Computed values

Compound	Space group	Case	Theory	Remark	Result
YIrO4	P21/c, monoclinic	(100) face, O termination above Y, O and IrO	r²SCAN	-	moment within spheres of topmost atoms (Ir) 0.73 μB
LiPdGaF6	P-31c, trigonal	(10-10) face, half a plane of Pd2F4 termination above LiGaF4	r²SCAN	-	moment within spheres of topmost atoms (Pd) 0.00 μB
Cu3Au-type Sc3In	-	(110) face, half a plane of ScIn termination above 2 Sc	r²SCAN	-	moment within spheres of topmost atoms (Sc) 0.04 μB
AlV2O4	I41/amd, tetragonal	(001) face, half a plane of V2O4 termination above Al	r²SCAN	-	moment within spheres of topmost atoms (V) 0.87 μB
Cs3NpO2Cl4	C2/c, monoclinic	(100) face, half a plane of Cs termination above Cl	r2SCAN+rVV10	-	moment within spheres of topmost atoms (Np) 1.53 μB
Co4Ga3Al	P4/mmm, tetragonal	(110) face, Co4Ga3Al termination above Co4Ga3Al	r²SCAN	-	moment within spheres of topmost atoms (Co) 1.32 μB
Ti3As	P42/n, tetragonal	(001) face, As (out of TiAs) termination above Ti (out of TiAs) and Ti	r²SCAN	-	moment within spheres of topmost atoms (Ti) 0.86 μB
ZnCrN2	Pna21, orthorhombic	(100) face, ZnCrN2 termination above ZnCrN2	r²SCAN	-	moment within spheres of topmost atoms (Cr) 2.12 μB
AlB2-type MnB2	P6/mmm, hexagonal	(0001) face, half a plane of Mn termination above 2 B	r²SCAN	-	moment within spheres of topmost atoms (Mn) 3.28 μB
CaFe2O4-type BaGd2O4	-	(001) face, O termination above O and Ba	r²SCAN	-	moment within spheres of topmost atoms (Gd) 6.81 μB
GdNiIn2	Cmcm, orthorhombic	(100) face, GdNiIn2 termination above GdNiIn2	r²SCAN	-	moment within spheres of topmost atoms (Gd) 7.18 μB
A-site-ordered perovskite GdCu3Fe4O12	-	(100) face, half a plane of O termination above half a plane of Fe, half a plane of O and 2 O	r2SCAN+U	-	moment within spheres of topmost atoms (Fe) 3.64 μB; moment within spheres of topmost atoms (Gd) 6.88 μB
Gd6IrO12	R-3, rhombohedral	(0001) face, 3 O termination above 3 O and 3 Gd	r²SCAN	-	moment within spheres of topmost atoms (Gd) 6.82 μB; moment within spheres of topmost atoms (Ir) 1.13 μB
Tb6FeBi2	P-62m, hexagonal	(10-10) face, Tb termination above Bi and Tb	r2SCAN+rVV10	4f moments left out	moment within spheres of topmost atoms (Fe) 2.58 μB
Z-phase CrNbN	-	(110) face, CrNbN termination above CrNbN	r²SCAN	-	moment within spheres of topmost atoms (Cr) 2.22 μB
BaV3O8	P21/m	(001) surface, ending in O over Ba	r2SCAN+U	-	moment within spheres of topmost atoms (V) 0.67 μB
CaFeO2Cl	C2/m	(001) surface, ending in Cl over Ca	r2SCAN+U	-	moment within spheres of topmost atoms (Fe) 3.81 μB
EuCuO2	R-3m	(0001) surface, ending in half a plane of Cu over O	r²SCAN	-	moment within spheres of topmost atoms (Eu) 6.13 μB
double perovskite NiMnSc2O6	-	(001) face, half a plane of Sc2O2 termination above O	r2SCAN+U	-	moment within spheres of topmost atoms (Mn) 2.60 μB; moment within spheres of topmost atoms (Ni) 1.59 μB
FeCoSn4	I422	(100) surface, ending in 2 Sn over FeCo	r²SCAN	-	moment within spheres of topmost atoms (Co) 0.97 μB; moment within spheres of topmost atoms (Fe) 2.65 μB
YMnGe	Pnma, orthorhombic	(001) face, half a plane of Mn termination above half a plane of Mn and Ge	r²SCAN	-	moment within spheres of topmost atoms (Mn) 4.20 μB
NiS3O9	Cc, monoclinic	(010) face, half a plane of Ni termination above O	r2SCAN+U	-	moment within spheres of topmost atoms (Ni) 1.71 μB
MnFeAl4	P4/mmm	(101) surface, ending in 2 Al over MnFe	r²SCAN	-	moment within spheres of topmost atoms (Mn) 3.64 μB
C10H8CoN2S2	C2/c	(11-1) surface, ending in H (out of CoH) over C, N, H (out of CH), C, half a plane of C, H, C (out of CH), C, C4H4S2, CN, H, Co (out of CoH) and CoH	r2SCAN+rVV10	-	moment within spheres of topmost atoms (Co) 2.20 μB
CoRu	Pmma	(101) surface, ending in Co over Ru	r²SCAN	-	moment within spheres of topmost atoms (Co) 2.00 μB; moment within spheres of topmost atoms (Ru) 0.84 μB
Ti3VN4	Cmmm, orthorhombic	(110) face, half a plane of Ti termination above 2 N	r²SCAN	-	moment within spheres of topmost atoms (V) 1.22 μB
bilayer Ruddlesden–Popper La3Ni2O7	Cmcm, orthorhombic	(201) face, Ni termination above La and 2 O	r²SCAN	-	moment within spheres of topmost atoms (Ni) 1.29 μB
Sr5InGe2	I4/mcm, tetragonal	(001) face, half a plane of In termination above 2 Sr	r²SCAN	-	moment within spheres of topmost atoms (In) 0.66 μB
Ba5In2Al2IrO13Cl	P63/mmc, hexagonal	(10-10) face, Ba4Al2O3Cl termination above 2 O	r²SCAN	-	moment within spheres of topmost atoms (Ir) 0.82 μB
AgRu(SO4)2	C2/m, monoclinic	(001) face, half a plane of Ag termination above O	r²SCAN	-	moment within spheres of topmost atoms (Ru) 0.61 μB
bcc Cr	-	(100) face, Cr termination above Cr	r²SCAN	-	moment within spheres of topmost atoms (Cr) 3.31 μB
Fe2NiGa	F-43m, cubic	(110) face, Fe2NiGa termination above Fe2NiGa	r²SCAN	-	moment within spheres of topmost atoms (Fe) 2.94 μB; moment within spheres of topmost atoms (Ni) 0.48 μB